Task: estimate the MS2 result for PdSi (P4/nmm).
Answer: density of states within about 0.2 eV of the Fermi level 0.243 states/eV per atom and mean Fermi velocity 7.387 10⁵ m/s

Q: What does WC give for In3AlN2Sb2 (Cmm2, #35)?
A: The density of states within about 0.2 eV of the Fermi level is 0.274 states/eV per atom.

Q: What does rSCAN give for PdNiAs (P-62m)?
A: The density of states within about 0.2 eV of the Fermi level is 0.632 states/eV per atom.

Task: estimate the LDA result for HfTa (R-3m) (on the lattice of TiTa).
Answer: density of states within about 0.2 eV of the Fermi level 1.216 states/eV per atom and mean Fermi velocity 5.787 10⁵ m/s

Q: What does PBE give for Au2PbSnO4 (P-3m1, #164) (at p = 2.5 GPa)?
A: The density of states within about 0.2 eV of the Fermi level is 0.355 states/eV per atom.

Q: What does PBE give for MoMn (Pm-3m, #221)?
A: The density of states within about 0.2 eV of the Fermi level is 1.500 states/eV per atom, the mean Fermi velocity is 3.311 10⁵ m/s and the energy relative to the Cmmm structure is 33.01 meV/atom.

Q: What does PBE give for NiCuAl (Cm, #8) (ε_[001] = -2.4%, uniaxial)?
A: The density of states within about 0.2 eV of the Fermi level is 0.500 states/eV per atom, the energy relative to the unstrained cell is 2.920 meV/atom and the uniaxial stress, positive in tension is -3.385 GPa.

Task: estimate the PBE result for CuGe3Te4 (Cmmm) (at 8 GPa).
Answer: density of states within about 0.2 eV of the Fermi level 0.352 states/eV per atom

Task: estimate the LDA result for NbTiSe3Te (P3m1, #156) ((0001)-plane biaxial strain: +0.75%).
Answer: density of states within about 0.2 eV of the Fermi level 0.925 states/eV per atom

Task: estimate the PBEsol result for TiTaSiGe (Pmm2, #25).
Answer: density of states within about 0.2 eV of the Fermi level 0.499 states/eV per atom

Q: What does PBE give for La2FeScO6 (P4/mmm, #123)?
A: The density of states within about 0.2 eV of the Fermi level is 0.406 states/eV per atom and the spin polarisation near the Fermi level is -78.65 %.

Task: estimate the rSCAN result for Mo (Im-3m) (+0.8% biaxial strain in the (001) plane).
Answer: density of states within about 0.2 eV of the Fermi level 0.576 states/eV per atom, mean Fermi velocity 8.273 10⁵ m/s, energy relative to the unstrained cell 3.595 meV/atom and mean in-plane stress, positive in tension 4.412 GPa